Crystal & Space group & Functional & Energy of formation [eV/atom] \\
\hline
LiMnCrO4 & Imma, orthorhombic & PBE & -1.98 \\